Simulation summary

When the reaction O-H* + Ir(MeCp)(chd) → O-Ir(chd)* + MeCpH (first ligand exchange; chd = 1,3-cyclohexadiene) on α-cristobalite SiO2(101) surface with a single-silanol density of 4.9 nm⁻² (periodic surface cell, 1.63 nm²) is calculated with r²SCAN+rVV10, the TS distance between the H and C atoms that become bonded is 1.15 Å, the TS distance between the Ir and O atoms that become bonded is 3.40 Å, the d(O–H) at the TS (bond cleaved) is 1.85 Å, the TS bond length r(Ir–C), shortest of 5 bonds broken in the reaction is 2.19 Å, the TS bond length r(Ir–C), longest of 5 bonds broken in the reaction is 2.40 Å and the lower bound on the imaginary mode frequency at the first-order saddle point is 81 cm-1.